Simulation summary

* Rh2Zn3Ga2 (C2/m): r²SCAN avg. Bader vol. (Rh) 17.5 Å3, avg. Bader vol. (Zn) 12.0 Å3, avg. Bader vol. (Ga) 12.7 Å3
* rhombohedral Ca2Pd6P (R-3m): r²SCAN imaginary part of the interband dielectric function at 3 eV 12, imaginary part of the interband dielectric function at 5 eV 5.3
* orthorhombic RuBrF3 (Cmmm): r2SCAN+rVV10 Ru 4d orbital occupancy per atom 5.9, Ru 4d-band center vs. VBM (occupied states) -3.05 eV, Br 4p orbital occupancy per atom 5.0, Br 4p-band center vs. VBM (occupied states) -2.85 eV, F 2p orbital occupancy per atom 5.5, F 2p-band center vs. VBM (occupied states) -4.03 eV
* tetragonal KBaSeBr (P4/mmm): r2SCAN+rVV10 energy offset between the first and second valence bands 0.00 eV